Computed values

Rb$_{2}$CuAgZn$_{2}$Se$_{4}$ (C2/m) by PBEsol => formation energy -0.66 eV/atom
ScNb$_{2}$Zn$_{6}$ (P6/mmm) by AM05 (remark: doubtful: it includes the strain energy of another functional's geometry) => formation energy -0.15 eV/atom
Ca$_{2}$CdIn (P4/mmm) by r2SCAN => formation energy -0.48 eV/atom
Sc$_{2}$In$_{2}$O (R-3m) by rVV10 (remark: doubtful: it includes the strain energy of another functional's geometry) => formation energy -1.36 eV/atom
ordered Rb$_{0.5}$Cs$_{2.5}$P (P3m1) by HSE06 => formation energy -0.14 eV/atom
MoW$_{5}$Ru$_{2}$C$_{2}$N$_{2}$ (C2) by PBEsol => formation energy -0.05 eV/atom
beta-aluminum titanate by HSE06 => formation energy -3.16 eV/atom; vs expt.: formation enthalpy -2607.1 kJ/mol, or -3.3776 eV/atom (rhomb, 298 K)
W$_{2}$GaC (R3m) by r2SCAN => formation energy 0.09 eV/atom
In$_{6}$BiSb$_{2}$Te$_{2}$Se (C2/m) by TPSS (remark: doubtful: it includes the strain energy of another functional's geometry) => formation energy -0.17 eV/atom
Rh$_{2}$AgGe (P4/mmm) by HSE06 => formation energy -0.19 eV/atom
In$_{5}$AlNP$_{5}$ (Cm) by PBEsol => formation energy -0.18 eV/atom
Cu$_{3}$Al (Pmm2) by r2SCAN => formation energy -0.16 eV/atom; vs expt.: Cu3Al (phase not stated): formation enthalpy -16.8 kcal/mol, or -0.182 eV/atom (298 K)
Sb4SeTe5 (R-3m) by r²SCAN+SOC (remark: doubtful: it includes the strain energy of another functional's geometry) => formation energy -0.15 eV/atom
Cd$_{7}$S$_{3}$Te$_{4}$ (Imm2) by PBEsol => formation energy -0.46 eV/atom
Ca$_{2}$BiSbO$_{6}$ (C2/m) by LDA => formation energy -2.17 eV/atom
ScMoFe$_{4}$ (F-43m) by PBEsol => formation energy -0.09 eV/atom